{"formula": "TlReOCl4", "sg": "C2/m", "xc": "r2SCAN+rVV10", "hole mass (at 11° from c) [m_e]": 1.6, "hole mass (along b) [m_e]": 2.2, "hole mass (at 11° from the normal to the bc plane) [m_e]": 2.2}
{"formula": "C10H8Cl2N2O2", "sg": "Cc, no. 9", "xc": "r2SCAN+rVV10", "hole mass (along b) [m_e]": 11, "hole mass (at 18° from a) [m_e]": 22, "hole mass (at 18° from the normal to the ab plane) [m_e]": 42}
{"formula": "Ba7H12At2", "sg": "P-6", "xc": "DFT-r2SCAN", "hole mass (in the ab plane) [m_e]": 3.5, "hole mass (along c) [m_e]": 0.77}
{"formula": "MoMg3O6", "sg": "R-3, no. 148", "xc": "DFT-r2SCAN", "hole mass (in the ab plane) [m_e]": 7.5, "hole mass (along c) [m_e]": 5.5}
{"formula": "PtLi2H4", "sg": "I4/mmm, no. 139", "xc": "DFT-r2SCAN", "hole mass (in the ab plane) [m_e]": 4.5, "hole mass (along c) [m_e]": 0.74}
{"formula": "HfRaF6", "sg": "R-3m, no. 166", "xc": "DFT-r2SCAN", "hole mass (in the ab plane) [m_e]": 2.6, "hole mass (along c) [m_e]": 14}
{"formula": "HgCuSrF6", "sg": "C2, no. 5", "xc": "DFT-r2SCAN", "hole mass (at 4° from the normal to the ab plane) [m_e]": 32}
{"formula": "Cd2BO3F", "sg": "Pnma, no. 62", "xc": "DFT-r2SCAN", "hole mass (along a) [m_e]": 2.3, "hole mass (along c) [m_e]": 2.3, "hole mass (along b) [m_e]": 17}
{"formula": "Co2NiAsO6", "sg": "R3, no. 146", "xc": "r2SCAN+U", "hole mass (in the ab plane) [m_e]": 7.2, "hole mass (along c) [m_e]": 13}
{"formula": "gamma-indium sulfide", "xc": "r2SCAN+rVV10", "hole mass (in the ab plane) [m_e]": 2.2, "hole mass (along c) [m_e]": 0.42}
{"formula": "Cs2Cu2NiF6", "sg": "C2/m", "xc": "r2SCAN+U", "hole mass (along a) [m_e]": 20, "hole mass (along b) [m_e]": 45}
{"formula": "CuSeO4·H2O", "sg": "P-1", "xc": "DFT-r2SCAN", "hole mass (at 9° from b) [m_e]": 4.3, "hole mass (at 9° from [101]) [m_e]": 13}